Si: the Si(001) surface with 1 N and 1 H added, and 3 Si removed, structure cd6e7d was studied in PBEsol, where its energy from the start equals -1.31 eV.